Q: What does rev-vdW-DF2 give for the band of the rock of CH3 bonded to Al (the higher in wavenumber of 2 such; 3 modes per cell) at the reacting site after the step O-SiMe3* + [AlMe2(OiPr)]2 → O-Al2Me3(OiPr)2* + SiMe4 (earlier: SiMe3(NMe2) binds at O-H and loses NMe2 as HNMe2) on α-cristobalite SiO2(101) surface with 4.9 single silanol groups per nm² (1.6 nm² surface cell) (remark: not checked against measurements; the product may have lower forms; less sure, as it couples to atoms that were held)?
A: The out-of-plane IR intensity per cell is 100 km/mol.

Task: estimate the DFT-PBEsol result for the band of the rock of CH3 bonded to Si (mixed with the rock of CH3 bonded to Ga; 2 modes per cell) at the reacting site after the step Ga(CH3)3(g) → Ga(CH3)2* + CH3* (at two bonded surface atoms (bare Si and bare Si)) on H-terminated Si(110) (apart from the reaction site) (1.3 nm² surface cell) (remark: not checked against measurements; the product may have lower forms).
Answer: out-of-plane IR intensity per cell 31 km/mol